Q: What does r2SCAN+rVV10 give for Ga7AlSb4As4 (Pm)?
A: The shear modulus is 40 GPa and the Young's modulus is 99 GPa.

Q: What does r2SCAN+rVV10 give for the (01-12) surface of K2BaMo2O8 (R3m)?
A: The surface energy is 0.6 J/m².

Task: estimate the DFT-r2SCAN result for Sb2SiO5 (Cmc21).
Answer: net moment 0.0 μB per atom

Task: estimate the DFT-r2SCAN result for LiSrCu2Sb2 (P-3m1).
Answer: energy of formation -0.6 eV per atom

Task: estimate the DFT-PBEsol result for a BiAsSe2(11-23) slab (R-3m).
Answer: work function 4.5 eV

Q: What does strained cells' stresses (r2SCAN+rVV10) give for Bi2Te3 (P-3m1) (temperature: 600, bands: hse06, carriers: holes, doping: 19)?
A: The longitudinal modulus, as AMSET was given it is 48 GPa.

Task: estimate the DFT-HSE06 result for CdBe5Se6 (P-4m2).
Answer: calculated least direct gap 3.23 eV, calculated band gap with spin-orbit coupling 3.12 eV, density 4.66 g/cm³ and energy above competing phases 44 meV/atom

Q: What does ensemble Monte Carlo (on r2SCAN's valleys corrected by HSE06) give for In3GaP4 (I-42m)?
A: The mean velocity of electrons over their first 50 nm at 100 kV/cm is 4.62 10⁷ cm/s and the drift velocity of electrons at 100 kV/cm is 0.95 10⁷ cm/s.

Task: estimate the Meep, on r2SCAN with the gap of G₀W₀@r2SCAN result for Ba2Re6S11 (R-3c) (gap: G0W0, wavelength: 193, period: 100, width: 30, height: 150).
Answer: wire-grid extinction ratio at 193 nm 28.6 dB and wire-grid transmittance at 193 nm 28 %

Task: estimate the DFT-r2SCAN result for HfBeGe (P63/mmc).
Answer: bulk modulus 145 GPa

Q: What does r2SCAN+U give for Ba4SrFeSb2O12 (Fmm2)?
A: The density is 6.33 g/cm³ and the energy above competing phases is 32 meV/atom.

Q: What does DFT-r2SCAN give for Na2BaO (P4/nmm) (spin-orbit: if heavy)?
A: The resistivity at 300 K of a square wire 8 nm wide in r2SCAN, with any correction for spin-orbit coupling is 24.6 μΩ cm.

Task: estimate the r2SCAN+rVV10 result for a MgPdO3(01-12) slab (R3c) (remark: may be polar).
Answer: surface energy 1.7 J/m²

Q: What does DFT-r2SCAN give for MnNiAl2 (P4/mmm)?
A: The share of the positive part of the expansion at 300 K that modes with a negative Grüneisen parameter cancel, by r2SCAN is 0.00 % and the mean linear thermal expansion at 300 K in the full quasi-harmonic approximation by r2SCAN is 15.1 10⁻⁶/K.

Task: estimate the DFT-r2SCAN result for Ba3LaAlSiO8 (Pc).
Answer: net moment 0.0 μB per atom

Task: estimate the Boltzmann equation in PET-MAD, on a structure that the potential relaxed and DFT didn't, with Hg's mass set to 112.4 result for Mg2HgCdS4 (R3m) (temperature: 300, mass of: Hg, mass: 112.4).
Answer: mean lattice thermal conductivity at 300 K by the Boltzmann equation in a learned potential, with one element's mass changed 3.97 W/(m K), lattice thermal conductivity in its best direction at 300 K by the Boltzmann equation in a learned potential, with one element's mass changed 5.29 W/(m K), lattice thermal conductivity in its worst direction at 300 K by the Boltzmann equation in a learned potential, with one element's mass changed 1.32 W/(m K), ratio of the best direction's lattice thermal conductivity to the worst's at 300 K by the Boltzmann equation in a learned potential, with one element's mass changed 4.02, mean lattice thermal conductivity with one isotope of each element at 300 K by the Boltzmann equation in a learned potential, with one element's mass changed 4.07 W/(m K) and mean width of the phonons, as a share of their frequency, at 300 K by the Boltzmann equation in a learned potential, with one element's mass changed 3.02 %